Calculated properties

HSE run on HfTa4Nb2C7 (space group C2/m), neutral C vacancy (next to 2 Nb and 4 Ta), 28-atom cell, from the pure elements (remark: doubtful: it includes the strain energy of another functional's geometry) finished: formation energy E_f = 0.55 eV
HISS run on Pd6Cu2Ge (space group No. 12) finished: density of states N(E) averaged over approximately E_F ± 0.2 eV = 0.236 states/eV per atom
DFT-LDA run on HgZn2Se3 (space group No. 9), (010) surface, 12.3 Å slab finished: electron affinity (EA) = 4.52 eV
GGA-PBEsol run on ordered InGaS2.5Se0.5 (space group No. 5) finished: E_f = -0.53 eV per atom